{"formula": "Ni5Al3", "sg": "Cmmm", "xc": "r²SCAN+rVV10//rev-vdW-DF2", "formation enthalpy at 298 K including harmonic vibrational contributions [eV/atom]": -0.549}
{"formula": "gas-phase reaction SiMeF3 → SiF3 + Me", "xc": "a collision-limit estimate on CCSD(T)//PBE0-D3(BJ)", "remark": "not checked against measurements", "upper limit of log10 k∞ (k∞ in s⁻¹) at 200 °C": -28.5, "upper limit of log10 k∞ (k∞ in s⁻¹) at 300 °C": -20.3, "upper limit of log10 k∞ (k∞ in s⁻¹) at 400 °C": -14.6}
{"formula": "0.25 ML O(hcp)/Ru(0001)-(2×2)", "case": "C atom (bonded to H and 2 C; one of 4 alike) of intact adsorbed benzotriazole, coverage = 0.99/nm2", "xc": "r²SCAN on r²SCAN+rVV10 geometries", "atoms-in-molecules (AIM) charge on C in the ground state [e]": 0.07, "Q_Bader of C (final state, incl. core-hole charge) [e]": -1.25, "Bader electrons gained by the adsorbate upon core-hole creation (overestimates the charge transfer)": 0.85, "range of initial-state C 1s core-level shifts among like atoms (max − min) [eV]": 0.28}
{"formula": "gas-phase reaction Rh(MeCp)(chd) → Rh(cyclo[CH2CHCHCHCHCH]) + MeCpH", "case": "MeCpH: 1-methylcyclopentadiene, chd: 1,3-cyclohexadiene", "xc": "ωB97M-V//PBE0-D3(BJ)", "remark": "not checked against measurements; a ground state's spin is unsure", "reaction enthalpy at 298 K [kJ mol⁻¹]": 344.6}
{"formula": "transformation of H₂O plus Si(SiH₃)₂(OSiH₃)₂ into Si(OH)(SiH₃)(OSiH₃)₂ plus SiH₄ under aqueous conditions", "case": "non-ionized species at 1 mol·L⁻¹ in pure water, solvent not modeled explicitly", "xc": "ωB97M-V/SMD//B3LYP-D4", "remark": "checked against only a few measurements", "Gibbs free energy of reaction at 25 °C [kJ mol⁻¹]": -128.6, "electronic energy of reaction [kJ mol⁻¹]": -114.3}
{"formula": "[Ru(C₆H₄O₂)(H₂O)₄]⁺ in aqueous solution", "case": "octahedral, doublet, ligand bound by 2 phenolic O; ligand, in any protonation state: catecholate", "xc": "B3LYP-D4/C-PCM with 12 explicit outer waters", "mean bond length from Ru to the ligand's phenolic O [Å]": 2.002, "⟨r(Ru–OH2)⟩ [Å]": 2.103, "number of hydrogen bonds accepted from the solute by outer-shell water molecules": 8, "count of accepted hydrogen bonds from outer-sphere water": 5}
{"formula": "gas-phase ion-pair formation e⁻ + Si(OMe) → Si⁻ + OCH3⁺ (rearranged) + e⁻", "xc": "PBE0-D3(BJ)//ωB97X-D3(BJ)", "remark": "not checked against measurements", "thermodynamic energy threshold E_thr at 0 K [eV]": 10.30}
{"formula": "one Nb atom on a substrate-free 1H-WSe₂ single layer with an isolated Se vacancy in the upper atomic plane of Se", "case": "TS for passing through the sheet", "xc": "r²SCAN+rVV10", "remark": "the spin state depends on the k-mesh; the top is a crossing of two electronic states", "Hirshfeld moment on Nb [μ_B]": 1.82, "net spin magnetization [μ_B]": 3}
{"formula": "α-quartz silica", "case": "F(O) center, charge +1, C1 symmetry, atom: the defect's F, with 2 Si as neighbours", "xc": "PBEsol at r²SCAN's lattice", "highest local vibrational mode (LVM) frequency with only this atom allowed to move [1/cm]": 522}
{"formula": "baddeleyite (zirconia)", "case": "N(O)–Vac(O), charge 0, spin 1/2, on the O site with 4 Zr at a mean 2.21 Å and the O site with 3 Zr at a mean 2.09 Å, about C1 symmetry, nucleus: Zr with 6 O at 2.04 to 2.27 Å, with the most spin", "xc": "DFT-HSE06", "remark": "hardly checked against measurements for such a metal; the orbital term is left out, and may be large; the isotropic part lacks core polarization", "⁹¹Zr dipolar hyperfine term T (A∥ = a_iso + 2T) [MHz]": -14.4}
{"formula": "the gas-phase reaction Hf(NHMe)(NMe2)3 → HfH(NMe2)3 + HN=CH2", "xc": "ωB97M(2)//PBE0-D3(BJ)", "remark": "not checked against measurements; the saddle lies below the separated products", "ΔH‡ (298 K), one step [kJ mol⁻¹]": 176.2}
{"formula": "w-aluminum nitride", "case": "Cd(Al) center, N↑ − N↓ equivalent to 1 μB at q = 0 and 0 μB at q = -1", "xc": "HSE06 + one-dimensional multiphonon theory", "remark": "from an extrapolated curve; near or past the s-wave limit, so it only shows fast capture; such values missed their lab check badly, and real capture can be far faster", "direct nonradiative multiphonon hole capture cross section at T = 300 K, initial charge state -1 [cm²]": 9e-14, "direct nonradiative multiphonon hole capture cross section at T = 150 K, initial charge state -1 [cm²]": 1.4e-13, "direct nonradiative multiphonon hole capture cross section at T = 450 K, initial charge state -1 [cm²]": 8e-14, "hole capture coefficient C_p at 300 K by direct multiphonon capture, initial charge state -1 [cm³/s]": 8.4e-07, "E_a of the hole-capture cross-section σ_p(T) around 300 K (initial charge state q = -1) [eV]": -0.01}